We ran ωB97X-D3(BJ) on gaseous GeCl2(C2H4)⁻ (doublet, anion of: dichloro(ethylene)germanium) and found that its Cl–Ge–Cl angle is 98 °.